DFT results

formula & space group & system & functional & density of states within about 0.2 eV of the Fermi level [states/eV per atom] & mean Fermi velocity [10⁵ m/s] \\
\hline
AgNi₂Mo & P4/mmm & on the lattice of MoNi2Zn & DFT-LDA & 0.627 & 4.664 \\